Relaxed structures from a DFT study of the C vacancy at the Si core of the Frank partial of vacancy type in SiC (P63mc)

They can include metastable forms and reference structures, such as a clean host or a free molecule. Learned potentials proposed many of the starting structures, and made any amorphous part.

The defect in the perfect supercell (C383Si384), relaxed in r2SCAN:
767
Lattice="15.992 -20.1532 0 15.992 20.1532 0 0 0 12.3107" pbc="T T T"
Si 17.745 -17.655 0.005
C 17.76 -15.753 0.005
C 10.657 -13.224 0
C 21.317 -13.241 0.004
Si 14.212 -12.592 0
Si 19.543 -12.603 0.001
C 8.885 -10.703 -0.001
C 14.216 -10.699 0
C 19.546 -10.707 0
Si 10.662 -10.077 -0.001
Si 15.994 -10.078 0
Si 21.323 -10.082 0.001
C 10.666 -8.19 -0.001
C 15.995 -8.189 0
C 21.325 -8.192 0
Si 7.117 -7.567 -0.001
Si 12.443 -7.558 0
Si 17.772 -7.559 0
Si 23.102 -7.56 0
C 12.445 -5.664 0
C 17.773 -5.665 0
C 23.103 -5.664 0
Si 5.352 -5.059 -0.001
Si 10.669 -5.042 -0.001
Si 15.996 -5.04 0
Si 21.326 -5.041 0
Si 26.657 -5.037 0
C 10.67 -3.153 -0.001
C 15.995 -3.151 0
C 21.324 -3.152 0
C 26.655 -3.148 0
Si 14.219 -2.52 0
Si 19.547 -2.521 0
Si 24.876 -2.519 -0.001
C 14.215 -0.625 0
C 19.543 -0.626 0
C 30.144 -0.615 0.005
Si 5.343 -0.019 0
Si 10.663 -0.003 -0.001
Si 15.991 -0.001 0
Si 21.319 -0.002 -0.001
C 5.32 1.867 0.001
C 10.659 1.886 0
C 15.989 1.888 0
C 21.318 1.887 0
Si 7.099 2.51 0.003
Si 12.436 2.519 0
Si 17.766 2.519 0
Si 23.093 2.519 -0.001
C 7.1 4.404 0.002
C 12.435 4.414 0
C 17.766 4.414 0
C 23.095 4.413 0
Si 5.319 5.018 0.004
Si 10.658 5.036 0
Si 15.989 5.039 0
Si 21.319 5.036 0
Si 26.645 5.041 -0.001
C 10.66 6.926 0
C 15.99 6.928 0
C 21.32 6.925 0
Si 8.883 7.554 0.001
Si 14.214 7.56 0
Si 19.544 7.556 0
Si 24.873 7.557 0
C 8.886 9.45 0
C 19.547 9.45 -0.001
C 14.216 9.455 0
Si 10.663 10.077 0
Si 15.993 10.079 0
C 10.665 11.966 0
C 15.996 11.968 0.001
Si 12.442 12.601 0
Si 17.774 12.593 -0.001
C 12.444 14.496 0.001
C 17.782 14.486 0.002
Si 16.015 15.141 0.018
C 16.032 17.056 0.033
Si 14.23 17.652 0.014
Si 31.868 0.087 0.162
Si 15.073 -17.586 1.539
C 15.084 -15.708 1.539
Si 13.312 -15.1 1.539
Si 18.647 -15.125 1.539
C 13.319 -13.216 1.539
C 18.654 -13.235 1.539
Si 11.544 -12.59 1.539
Si 16.879 -12.597 1.539
C 11.549 -10.698 1.539
C 16.882 -10.702 1.539
C 22.212 -10.708 1.539
Si 7.998 -10.082 1.539
Si 13.327 -10.076 1.539
Si 18.659 -10.081 1.539
C 8.003 -8.195 1.539
C 13.33 -8.189 1.539
C 18.66 -8.192 1.539
C 23.991 -8.191 1.539
Si 9.779 -7.561 1.539
Si 15.107 -7.558 1.539
Si 20.437 -7.56 1.539
Si 25.768 -7.557 1.539
C 9.784 -5.667 1.539
C 15.108 -5.664 1.539
C 20.438 -5.665 1.539
C 25.769 -5.662 1.539
Si 8.009 -5.048 1.539
Si 13.332 -5.04 1.539
Si 18.661 -5.041 1.539
Si 23.991 -5.04 1.539
C 2.771 -3.233 1.539
C 8.013 -3.16 1.539
C 13.332 -3.152 1.539
C 18.659 -3.152 1.539
C 23.989 -3.151 1.539
C 29.324 -3.143 1.539
Si 6.239 -2.535 1.539
Si 11.556 -2.522 1.539
Si 16.883 -2.52 1.539
Si 22.211 -2.52 1.539
Si 27.54 -2.515 1.539
C 6.23 -0.64 1.539
C 11.551 -0.626 1.539
C 16.879 -0.625 1.539
C 22.206 -0.626 1.539
C 27.505 -0.62 1.539
Si 2.653 -0.204 1.54
Si 8.002 -0.009 1.539
Si 13.327 -0.001 1.539
Si 18.655 -0.001 1.539
Si 23.98 -0.001 1.539
Si 29.263 0.01 1.539
C 2.596 1.773 1.539
C 7.992 1.88 1.539
C 13.325 1.888 1.539
C 18.654 1.887 1.539
C 23.98 1.888 1.539
C 29.297 1.901 1.539
Si 4.406 2.459 1.539
Si 9.769 2.516 1.539
Si 15.101 2.519 1.539
Si 20.43 2.518 1.539
Si 25.755 2.522 1.539
C 4.419 4.374 1.539
C 9.769 4.411 1.539
C 15.101 4.414 1.539
C 20.43 4.413 1.539
C 25.759 4.416 1.539
Si 7.99 5.031 1.539
Si 13.324 5.038 1.539
Si 18.654 5.037 1.539
Si 23.983 5.037 1.539
C 7.994 6.921 1.539
C 13.326 6.928 1.539
C 18.655 6.926 1.539
C 23.985 6.925 1.539
Si 6.216 7.549 1.539
Si 11.549 7.558 1.539
Si 16.879 7.558 1.539
Si 22.209 7.554 1.539
C 22.212 9.448 1.539
C 11.552 9.454 1.539
C 16.881 9.453 1.539
Si 7.997 10.073 1.539
Si 13.329 10.08 1.539
Si 18.659 10.073 1.539
C 13.332 11.971 1.539
C 18.665 11.961 1.539
Si 15.11 12.605 1.539
Si 20.451 12.575 1.539
C 15.113 14.504 1.539
C 20.469 14.456 1.539
Si 13.332 15.123 1.539
Si 18.698 15.07 1.539
Si 17.07 17.676 1.538
Si 31.869 0.088 2.916
C 16.032 17.057 3.043
C 15.952 -18.204 3.08
Si 17.745 -17.654 3.073
C 17.761 -15.752 3.073
Si 15.984 -15.112 3.08
C 10.657 -13.224 3.078
C 15.99 -13.224 3.079
C 21.317 -13.241 3.074
Si 14.212 -12.592 3.078
Si 19.543 -12.603 3.077
C 8.885 -10.703 3.078
C 14.216 -10.699 3.078
C 19.546 -10.707 3.078
Si 10.662 -10.077 3.078
Si 15.994 -10.078 3.078
Si 21.323 -10.082 3.077
C 10.666 -8.19 3.079
C 15.995 -8.189 3.078
C 21.325 -8.192 3.078
Si 7.117 -7.567 3.079
Si 12.443 -7.558 3.078
Si 17.772 -7.559 3.078
Si 23.102 -7.56 3.078
C 7.126 -5.675 3.08
C 12.445 -5.664 3.078
C 17.773 -5.665 3.078
C 23.103 -5.664 3.078
Si 5.352 -5.059 3.079
Si 10.669 -5.042 3.079
Si 15.996 -5.04 3.078
Si 21.326 -5.041 3.078
Si 26.657 -5.037 3.078
C 5.369 -3.174 3.084
C 10.67 -3.153 3.079
C 15.995 -3.151 3.078
C 21.324 -3.152 3.078
C 26.655 -3.148 3.078
Si 3.602 -2.563 3.091
Si 8.895 -2.525 3.079
Si 14.219 -2.52 3.078
Si 19.547 -2.521 3.078
Si 24.876 -2.519 3.078
C 3.584 -0.671 3.094
C 8.889 -0.63 3.079
C 14.215 -0.625 3.078
C 19.543 -0.626 3.078
C 24.864 -0.624 3.08
C 30.145 -0.614 3.072
Si 5.343 -0.019 3.078
Si 10.663 -0.003 3.078
Si 15.991 -0.001 3.078
Si 21.319 -0.002 3.078
Si 26.635 0.003 3.082
C 5.32 1.867 3.077
C 10.659 1.886 3.078
C 15.989 1.888 3.078
C 21.318 1.887 3.078
C 26.641 1.892 3.079
Si 7.099 2.51 3.075
Si 12.436 2.519 3.078
Si 17.766 2.519 3.078
Si 23.093 2.519 3.078
Si 28.415 2.529 3.08
C 7.1 4.404 3.076
C 12.435 4.414 3.078
C 17.766 4.414 3.078
C 23.095 4.413 3.078
C 28.421 4.423 3.079
Si 5.319 5.018 3.074
Si 10.658 5.036 3.078
Si 15.989 5.039 3.078
Si 21.319 5.036 3.078
Si 26.645 5.042 3.079
C 10.66 6.926 3.078
C 15.99 6.928 3.078
C 21.32 6.925 3.078
Si 8.883 7.554 3.077
Si 14.214 7.56 3.078
Si 19.544 7.556 3.078
Si 24.873 7.557 3.078
C 8.886 9.45 3.077
C 19.547 9.45 3.078
C 14.216 9.455 3.078
Si 10.663 10.077 3.078
Si 15.993 10.079 3.077
Si 21.326 10.068 3.08
C 10.665 11.966 3.078
C 15.996 11.969 3.076
C 21.332 11.953 3.082
Si 12.442 12.601 3.077
Si 17.774 12.593 3.078
C 12.444 14.496 3.077
C 17.782 14.486 3.075
Si 16.016 15.141 3.059
Si 14.23 17.653 3.063
C 0.869 -0.6 4.505
Si 15.084 -17.614 4.625
C 15.092 -15.724 4.623
Si 13.317 -15.106 4.619
Si 18.651 -15.124 4.613
C 13.322 -13.22 4.617
C 18.654 -13.233 4.615
Si 11.546 -12.593 4.617
Si 16.879 -12.596 4.617
C 11.55 -10.699 4.617
C 16.882 -10.701 4.617
C 22.211 -10.708 4.615
Si 7.998 -10.081 4.618
Si 13.328 -10.076 4.617
Si 18.659 -10.08 4.616
C 8.002 -8.193 4.619
C 13.33 -8.189 4.617
C 18.661 -8.191 4.616
C 23.991 -8.191 4.616
Si 9.778 -7.56 4.618
Si 15.107 -7.558 4.617
Si 20.437 -7.561 4.616
Si 25.768 -7.557 4.617
C 9.782 -5.666 4.618
C 15.108 -5.664 4.617
C 20.438 -5.665 4.617
C 25.769 -5.662 4.617
Si 8.007 -5.045 4.619
Si 13.332 -5.04 4.617
Si 18.661 -5.041 4.617
Si 23.991 -5.04 4.617
C 2.674 -3.157 4.615
C 8.011 -3.157 4.62
C 13.332 -3.151 4.617
C 18.66 -3.152 4.617
C 23.99 -3.151 4.617
C 29.334 -3.141 4.607
Si 6.237 -2.53 4.622
Si 11.555 -2.521 4.618
Si 16.883 -2.52 4.617
Si 22.212 -2.521 4.617
Si 27.548 -2.514 4.614
C 6.226 -0.635 4.621
C 11.551 -0.626 4.618
C 16.879 -0.625 4.617
C 22.206 -0.626 4.618
C 27.527 -0.619 4.62
Si 2.656 -0.007 4.592
Si 7.999 -0.006 4.619
Si 13.327 -0.001 4.617
Si 18.655 -0.001 4.617
Si 23.98 -0.001 4.619
Si 29.299 0.011 4.621
C 2.656 1.88 4.609
C 7.991 1.883 4.615
C 13.324 1.888 4.617
C 18.654 1.887 4.617
C 23.981 1.888 4.618
C 29.304 1.898 4.619
Si 4.433 2.509 4.614
Si 9.769 2.517 4.616
Si 15.101 2.519 4.617
Si 20.43 2.518 4.617
Si 25.756 2.522 4.618
C 4.436 4.403 4.617
C 9.769 4.412 4.616
C 15.101 4.415 4.617
C 20.43 4.413 4.617
C 25.759 4.416 4.618
Si 7.99 5.032 4.615
Si 13.324 5.039 4.617
Si 18.654 5.037 4.617
Si 23.983 5.037 4.617
C 7.993 6.921 4.615
C 13.325 6.928 4.617
C 18.655 6.926 4.617
C 23.985 6.925 4.617
Si 6.216 7.549 4.614
Si 11.549 7.559 4.616
Si 16.879 7.559 4.617
Si 22.209 7.555 4.618
C 22.213 9.447 4.619
C 11.552 9.455 4.616
C 16.881 9.455 4.617
Si 7.997 10.073 4.616
Si 13.329 10.082 4.616
Si 18.659 10.075 4.617
C 13.333 11.973 4.615
C 18.662 11.963 4.617
Si 15.112 12.609 4.612
Si 20.44 12.59 4.617
C 15.119 14.513 4.605
C 20.443 14.484 4.616
Si 13.337 15.125 4.612
Si 18.665 15.11 4.617
Si 16.893 17.661 4.591
Si 15.984 -20.142 6.115
C 15.984 -18.259 6.149
C 3.538 -0.627 6.148
C 30.203 -0.616 6.148
C 16.006 17.024 6.144
Si 14.223 17.643 6.15
Si 17.763 -17.637 6.152
C 17.763 -15.742 6.154
Si 15.987 -15.111 6.157
C 10.658 -13.225 6.156
C 15.991 -13.224 6.157
C 21.32 -13.233 6.155
Si 14.214 -12.593 6.156
Si 19.544 -12.601 6.155
C 8.886 -10.703 6.156
C 14.216 -10.7 6.156
C 19.546 -10.706 6.155
Si 10.663 -10.078 6.156
Si 15.994 -10.077 6.155
Si 21.324 -10.082 6.155
C 10.666 -8.19 6.156
C 15.995 -8.189 6.155
C 21.326 -8.192 6.155
Si 7.112 -7.561 6.156
Si 12.442 -7.558 6.156
Si 17.772 -7.559 6.155
Si 23.103 -7.56 6.155
C 7.114 -5.666 6.156
C 12.444 -5.664 6.156
C 17.773 -5.665 6.155
C 23.103 -5.665 6.156
Si 5.337 -5.043 6.155
Si 10.668 -5.041 6.156
Si 15.996 -5.04 6.155
Si 21.326 -5.041 6.155
Si 26.66 -5.036 6.154
C 5.336 -3.154 6.156
C 10.669 -3.152 6.157
C 15.995 -3.151 6.155
C 21.324 -3.152 6.156
C 26.66 -3.147 6.154
Si 3.557 -2.522 6.154
Si 8.893 -2.523 6.158
Si 14.219 -2.52 6.155
Si 19.547 -2.521 6.156
Si 24.88 -2.519 6.155
C 8.886 -0.628 6.158
C 14.216 -0.625 6.155
C 19.543 -0.626 6.156
C 24.87 -0.624 6.157
Si 5.322 -0.007 6.152
Si 10.662 -0.002 6.157
Si 15.991 -0.001 6.155
Si 21.318 -0.002 6.156
Si 26.645 0.002 6.159
C 5.323 1.881 6.154
C 10.658 1.887 6.155
C 15.989 1.888 6.155
C 21.317 1.887 6.156
C 26.644 1.891 6.157
Si 7.101 2.513 6.155
Si 12.435 2.519 6.155
Si 17.765 2.519 6.155
Si 23.093 2.519 6.156
Si 28.419 2.525 6.158
C 7.103 4.409 6.155
C 12.435 4.414 6.155
C 17.765 4.414 6.155
C 23.094 4.414 6.156
C 28.423 4.419 6.157
Si 5.326 5.031 6.155
Si 10.658 5.037 6.155
Si 15.989 5.039 6.155
Si 21.318 5.037 6.156
Si 26.647 5.04 6.156
C 10.66 6.926 6.155
C 15.99 6.928 6.155
C 21.32 6.925 6.156
Si 8.882 7.555 6.155
Si 14.214 7.56 6.155
Si 19.544 7.557 6.156
Si 24.874 7.557 6.156
C 8.886 9.45 6.155
C 14.216 9.456 6.155
C 19.546 9.451 6.156
Si 10.663 10.078 6.155
Si 15.992 10.082 6.155
Si 21.324 10.073 6.156
C 10.666 11.967 6.155
C 15.995 11.973 6.154
C 21.327 11.961 6.156
Si 12.444 12.602 6.155
Si 17.773 12.598 6.156
C 12.448 14.498 6.153
C 17.776 14.492 6.155
Si 16.004 15.131 6.15
Si 15.099 -17.634 7.694
C 15.099 -15.738 7.694
Si 13.322 -15.113 7.694
Si 18.653 -15.12 7.694
C 13.325 -13.225 7.694
C 18.655 -13.231 7.694
Si 11.548 -12.595 7.694
Si 16.88 -12.594 7.694
C 11.551 -10.701 7.694
C 16.882 -10.701 7.694
C 22.212 -10.705 7.694
Si 7.997 -10.079 7.694
Si 13.328 -10.077 7.694
Si 18.659 -10.08 7.694
C 8 -8.191 7.694
C 13.33 -8.189 7.694
C 18.661 -8.191 7.694
C 23.992 -8.19 7.694
Si 9.777 -7.559 7.694
Si 15.107 -7.558 7.694
Si 20.438 -7.561 7.694
Si 25.769 -7.556 7.694
C 9.779 -5.664 7.694
C 15.109 -5.664 7.694
C 20.438 -5.666 7.694
C 25.772 -5.661 7.694
Si 8.002 -5.042 7.694
Si 13.332 -5.04 7.694
Si 18.661 -5.041 7.694
Si 23.993 -5.04 7.694
C 8.001 -3.153 7.694
C 13.332 -3.151 7.694
C 18.659 -3.152 7.694
C 23.992 -3.151 7.694
C 2.67 -3.149 7.694
C 29.328 -3.141 7.694
Si 6.222 -2.524 7.694
Si 11.556 -2.52 7.694
Si 16.883 -2.52 7.694
Si 22.213 -2.521 7.694
Si 27.548 -2.515 7.694
C 0.88 -0.614 7.694
C 6.211 -0.629 7.695
C 11.552 -0.625 7.694
C 16.879 -0.625 7.694
C 22.206 -0.626 7.694
C 27.542 -0.62 7.694
Si 2.658 0 7.694
Si 7.992 -0.005 7.694
Si 13.327 -0.001 7.694
Si 18.655 -0.001 7.694
Si 23.981 -0.001 7.694
Si 29.32 0.006 7.694
C 2.658 1.887 7.694
C 7.991 1.884 7.694
C 13.324 1.888 7.694
C 18.653 1.887 7.694
C 23.98 1.888 7.694
C 29.312 1.893 7.694
Si 4.436 2.514 7.694
Si 9.768 2.517 7.694
Si 15.101 2.52 7.694
Si 20.429 2.519 7.694
Si 25.756 2.521 7.694
C 4.438 4.409 7.694
C 9.769 4.412 7.694
C 15.1 4.415 7.694
C 20.43 4.413 7.694
C 25.758 4.416 7.694
Si 7.992 5.034 7.694
Si 13.324 5.039 7.694
Si 18.653 5.038 7.694
Si 23.982 5.038 7.694
C 7.994 6.923 7.694
C 13.325 6.928 7.694
C 18.654 6.927 7.694
C 23.985 6.926 7.694
Si 6.217 7.552 7.694
Si 11.549 7.559 7.694
Si 16.878 7.56 7.694
Si 22.209 7.556 7.694
C 22.212 9.45 7.694
C 11.551 9.454 7.694
C 16.88 9.457 7.694
Si 7.997 10.074 7.694
Si 13.328 10.081 7.694
Si 18.658 10.077 7.694
C 13.332 11.972 7.694
C 18.66 11.965 7.694
Si 15.109 12.607 7.694
Si 20.438 12.594 7.694
C 15.114 14.506 7.694
C 20.44 14.488 7.694
Si 13.335 15.124 7.694
Si 18.663 15.115 7.694
Si 16.886 17.645 7.694
C 15.984 -18.259 9.239
Si 17.763 -17.637 9.237
C 17.763 -15.742 9.235
Si 15.987 -15.111 9.231
C 10.658 -13.225 9.233
C 15.991 -13.224 9.232
C 21.32 -13.233 9.234
Si 14.214 -12.593 9.233
Si 19.544 -12.601 9.234
C 8.886 -10.703 9.232
C 14.216 -10.7 9.233
C 19.546 -10.706 9.233
Si 10.663 -10.078 9.232
Si 15.994 -10.077 9.233
Si 21.324 -10.082 9.234
C 10.666 -8.19 9.232
C 15.995 -8.189 9.233
C 21.326 -8.192 9.233
Si 7.112 -7.561 9.233
Si 12.442 -7.558 9.233
Si 17.772 -7.559 9.233
Si 23.103 -7.56 9.233
C 7.114 -5.666 9.233
C 12.444 -5.664 9.232
C 17.773 -5.665 9.233
C 23.103 -5.665 9.233
Si 5.337 -5.043 9.233
Si 10.668 -5.041 9.232
Si 15.996 -5.04 9.233
Si 21.326 -5.041 9.233
Si 26.66 -5.036 9.234
C 5.336 -3.154 9.233
C 10.669 -3.152 9.232
C 15.995 -3.151 9.233
C 21.324 -3.152 9.233
C 26.66 -3.147 9.234
Si 3.557 -2.522 9.234
Si 8.893 -2.523 9.231
Si 14.219 -2.52 9.233
Si 19.547 -2.521 9.233
Si 24.879 -2.519 9.233
C 3.538 -0.627 9.241
C 8.886 -0.628 9.231
C 14.216 -0.625 9.233
C 19.543 -0.626 9.233
C 24.87 -0.624 9.231
C 30.203 -0.616 9.241
Si 5.322 -0.007 9.237
Si 10.662 -0.002 9.232
Si 15.991 -0.001 9.233
Si 21.318 -0.002 9.232
Si 26.645 0.002 9.23
C 5.323 1.881 9.235
C 10.658 1.887 9.233
C 15.989 1.888 9.233
C 21.317 1.887 9.233
C 26.644 1.891 9.231
Si 7.101 2.513 9.234
Si 12.435 2.519 9.233
Si 17.765 2.519 9.233
Si 23.093 2.519 9.232
Si 28.419 2.525 9.231
C 7.103 4.409 9.233
C 12.435 4.414 9.233
C 17.765 4.414 9.233
C 23.094 4.414 9.233
C 28.423 4.419 9.232
Si 5.326 5.031 9.234
Si 10.658 5.037 9.233
Si 15.989 5.039 9.233
Si 21.318 5.037 9.233
Si 26.647 5.04 9.232
C 10.66 6.926 9.233
C 15.99 6.928 9.233
C 21.32 6.925 9.232
Si 8.882 7.555 9.234
Si 14.214 7.56 9.233
Si 19.544 7.557 9.233
Si 24.874 7.557 9.232
C 8.886 9.45 9.233
C 14.216 9.456 9.233
C 19.546 9.451 9.232
Si 10.663 10.078 9.233
Si 15.992 10.082 9.234
Si 21.324 10.073 9.232
C 10.666 11.967 9.233
C 15.995 11.973 9.235
C 21.327 11.961 9.232
Si 12.444 12.602 9.234
Si 17.773 12.598 9.233
C 12.448 14.498 9.235
C 17.776 14.492 9.233
Si 16.003 15.131 9.238
C 16.006 17.024 9.244
Si 14.223 17.643 9.238
Si 15.983 -20.142 9.274
Si 15.084 -17.615 10.764
C 15.092 -15.724 10.766
Si 13.317 -15.106 10.77
Si 18.651 -15.124 10.776
C 13.322 -13.22 10.771
C 18.654 -13.234 10.773
Si 11.546 -12.593 10.772
Si 16.879 -12.596 10.771
C 11.55 -10.699 10.772
C 16.882 -10.702 10.772
C 22.211 -10.708 10.773
Si 7.998 -10.081 10.77
Si 13.328 -10.076 10.771
Si 18.659 -10.08 10.772
C 8.002 -8.193 10.77
C 13.33 -8.189 10.771
C 18.661 -8.191 10.772
C 23.991 -8.191 10.772
Si 9.778 -7.56 10.771
Si 15.107 -7.558 10.772
Si 20.437 -7.561 10.772
Si 25.768 -7.557 10.772
C 9.782 -5.666 10.77
C 15.108 -5.664 10.772
C 20.438 -5.665 10.772
C 25.769 -5.662 10.771
Si 8.007 -5.045 10.77
Si 13.332 -5.04 10.771
Si 18.661 -5.041 10.772
Si 23.991 -5.04 10.771
C 2.674 -3.157 10.773
C 8.011 -3.157 10.768
C 13.332 -3.151 10.771
C 18.66 -3.152 10.772
C 23.99 -3.151 10.771
C 29.333 -3.141 10.781
Si 6.237 -2.53 10.766
Si 11.555 -2.521 10.771
Si 16.883 -2.52 10.772
Si 22.212 -2.521 10.771
Si 27.548 -2.514 10.774
C 6.226 -0.635 10.768
C 11.551 -0.626 10.771
C 16.879 -0.625 10.772
C 22.206 -0.626 10.771
C 27.526 -0.619 10.768
Si 2.656 -0.007 10.797
Si 7.999 -0.006 10.77
Si 13.327 -0.001 10.771
Si 18.655 -0.001 10.772
Si 23.98 -0.001 10.769
Si 29.299 0.01 10.767
C 2.656 1.88 10.78
C 7.991 1.883 10.773
C 13.324 1.888 10.772
C 18.654 1.887 10.772
C 23.981 1.888 10.771
C 29.304 1.898 10.769
Si 4.432 2.508 10.774
Si 9.768 2.517 10.773
Si 15.101 2.519 10.772
Si 20.43 2.518 10.772
Si 25.756 2.522 10.77
C 4.436 4.403 10.772
C 9.769 4.412 10.773
C 15.101 4.415 10.772
C 20.43 4.413 10.772
C 25.759 4.416 10.771
Si 7.99 5.032 10.773
Si 13.324 5.039 10.772
Si 18.654 5.037 10.772
Si 23.983 5.037 10.771
C 7.993 6.921 10.773
C 13.325 6.928 10.772
C 18.655 6.926 10.771
C 23.985 6.925 10.771
Si 6.216 7.549 10.774
Si 11.549 7.559 10.772
Si 16.879 7.559 10.772
Si 22.209 7.555 10.771
C 22.213 9.447 10.77
C 11.552 9.455 10.772
C 16.881 9.455 10.772
Si 7.997 10.073 10.772
Si 13.329 10.082 10.772
Si 18.659 10.075 10.771
C 13.333 11.973 10.773
C 18.662 11.963 10.771
Si 15.112 12.609 10.776
Si 20.44 12.59 10.772
C 15.119 14.513 10.783
C 20.443 14.484 10.773
Si 13.337 15.124 10.776
Si 18.665 15.11 10.771
Si 16.892 17.66 10.797
C 0.868 -0.6 10.884
C 15.952 -18.205 12.309
Si 15.984 -15.112 12.309
C 15.99 -13.224 12.309
C 7.126 -5.675 12.309
C 5.369 -3.174 12.304
Si 3.602 -2.563 12.297
Si 8.895 -2.525 12.309
C 3.583 -0.671 12.296
C 8.889 -0.63 12.309
C 24.864 -0.624 12.308
Si 26.635 0.003 12.306
C 26.641 1.892 12.309
Si 28.415 2.529 12.308
C 28.421 4.423 12.309
Si 21.326 10.068 12.308
C 21.332 11.953 12.307
